{"formula": "RbNaMgBr2Cl2", "sg": "Pmc21, #26", "xc": "DFT (r2SCAN)", "Young's modulus [GPa]": 33}
{"formula": "In6SnO7(OH)7", "sg": "P1, #1", "xc": "DFT (r2SCAN)", "Young's modulus [GPa]": 162}
{"formula": "PbThMo10Re2Se4S12", "sg": "P-1, #2", "xc": "DFT (r2SCAN)", "Young's modulus [GPa]": 125}
{"formula": "Sr6Ni5O15", "sg": "R32", "xc": "r²SCAN+U", "Young's modulus [GPa]": 145}
{"formula": "ZnAl2Si4P2S", "sg": "R3m", "xc": "DFT (r2SCAN)", "Young's modulus [GPa]": 133}
{"formula": "Pt7I8Br6", "sg": "Cmce, #64", "xc": "DFT (r2SCAN)", "Young's modulus [GPa]": 7}
{"formula": "Co3Mn7O11", "sg": "P21, #4", "xc": "r²SCAN+U", "Young's modulus [GPa]": 86}
{"formula": "MgSi2P2Cl2", "sg": "R-3m, #166", "xc": "r²SCAN+rVV10", "Young's modulus [GPa]": 54}
{"formula": "MgGaSiAs3", "sg": "Cc, #9", "xc": "r²SCAN+rVV10", "Young's modulus [GPa]": 90}
{"formula": "Nd3Ni2TaO9", "sg": "P21/c", "xc": "r²SCAN+U", "Young's modulus [GPa]": 191}
{"formula": "Ca6La6ScGa6Al6Hf6SbO48", "sg": "R-3, #148", "xc": "DFT (r2SCAN)", "Young's modulus [GPa]": 185}
{"formula": "Hf2Zr2CuAu", "sg": "P4/mmm, #123", "xc": "DFT (r2SCAN)", "Young's modulus [GPa]": 140}
{"formula": "Na5Ca2N", "sg": "R-3m, #166", "xc": "DFT (r2SCAN)", "Young's modulus [GPa]": 18}
{"formula": "Pd4Pt16As5Se11", "sg": "P1", "xc": "DFT (r2SCAN)", "Young's modulus [GPa]": 123}
{"formula": "La8LuSc5Al2O24", "sg": "P-1, #2", "xc": "DFT (r2SCAN)", "Young's modulus [GPa]": 223}